* Au8Zr3Hf (space group #71): r2SCAN meta-GGA formation energy -0.6 eV/atom
* PtBr3I (space group C2/m): r2SCAN+D3(BJ) formation energy -0.5 eV/atom
* Na2HgSnSe3S (space group P1): SevenNet-0 (machine-learned potential) formation energy -0.6 eV/atom
* Zn3Cu2La (space group #191): SOGGA formation energy -0.3 eV/atom
* ZnLiRbF6 (space group #149): DFT (PBEsol) formation energy -2.0 eV/atom
* MgLiNaSe2 (space group #156): DFT (PBEsol) formation energy -1.2 eV/atom
* ZrAu2 (space group I4/mmm): BLYP formation energy -0.6 eV/atom
* Sb4SeTe5 (space group C2/m): DFT-LDA formation energy -0.1 eV/atom
* AgYZn4 (space group P6/mmm): MACE-MPA-0 (machine-learned potential) formation energy -0.3 eV/atom
* In3Ga3NAs5 (space group Pmm2): HSE06 hybrid DFT formation energy -0.2 eV/atom
* InPO4 (space group F-43m): DFT (PBEsol) formation energy -1.9 eV/atom
* La2Cu2GeAl (space group #187): SG4 formation energy -0.5 eV/atom
* MoWTaTi (space group #35): DFT (PBEsol) formation energy -0.1 eV/atom
* Be4Ra2AsP3 (space group #38): r2SCAN+rVV10 formation energy -0.8 eV/atom
* IrMo5 (space group #65): DFT (PBEsol) formation energy 0.1 eV/atom
* Ru2Ni (space group P-3m1): r2SCAN meta-GGA formation energy 0.2 eV/atom
* InCrCu2O4 (space group #12): mBEEF (remark: not the ground state; doubtful: it includes the strain energy of another functional's geometry) formation energy -1.5 eV/atom
* Rh3CoAs4 (space group #6): DFT (PBEsol) formation energy -0.5 eV/atom
* Zn2Pb2MgSe5 (space group #119): DFT (PBEsol) formation energy -0.6 eV/atom
* Heusler ZrNi2In (space group Fm-3m): HSE06 hybrid DFT formation energy -0.5 eV/atom
* K3BrI2 (space group #164): HSE06 hybrid DFT formation energy -1.8 eV/atom
* PdPbF6 (space group R-3m): HSE06 hybrid DFT (remark: doubtful: it includes the strain energy of another functional's geometry) formation energy -1.8 eV/atom
* HfRuFeAl (space group F-43m): HSE06 hybrid DFT formation energy -0.4 eV/atom
* CsRbSb2F8 (space group C2): DFT (PBEsol) formation energy -2.5 eV/atom
* Hf3SnC (space group Pm-3m): PET-OMat-S (machine-learned potential) formation energy -0.5 eV/atom
* In2Sb2S3Se3 (space group #160): rVV10 formation energy -0.4 eV/atom
* CuBa2O3 (space group #71): mBEEF formation energy -2.2 eV/atom
* IrKSe2 (space group #160): rev-vdW-DF2 formation energy -0.6 eV/atom
* AlInSb2 (space group #59): optB86b-vdW (remark: doubtful: it includes the strain energy of another functional's geometry) formation energy 0.0 eV/atom
* NiHfZrSi3 (space group #38): HSE06 hybrid DFT formation energy -0.5 eV/atom
* SnAu2Cu2Sc (space group #44): GAM formation energy -0.2 eV/atom
* NiAgP (space group #129): PET-OMat-S (machine-learned potential) formation energy -0.1 eV/atom